Within r2SCAN, O vacancy in amorphous In–Ga–O with a cation ratio In:Ga of 2:1 (29 sampled sites that can trap electrons, Fermi level at the conduction band minimum) (remark: a learned potential made the glass; not checked against measurements) is found to have a fraction of sites where charge state +2 has the lowest formation energy of 97 % and a fraction of sites where charge state 0 has the lowest formation energy of 3 %.
Within r2SCAN, an O vacancy in amorphous In-Si oxide (In:Si = 14:1) (19 sampled sites that can trap electrons, Fermi level at the conduction band minimum) (remark: a learned potential made the glass; not checked against measurements) is found to have a fraction of sites where charge state +2 has the lowest formation energy of 95 % and a fraction of sites where charge state 0 has the lowest formation energy of 5 %.